Within rev-vdW-DF2, the Cl2 adsorption complex on clean Cu(100) (coverage 0.99 per nm², reacted: split into 2 × Cl (on Cu), 1 Cl-Cl bond opened) is found to have a minimum Cl-Cu distance between adsorbate Cl and surface Cu of 2.48 Å.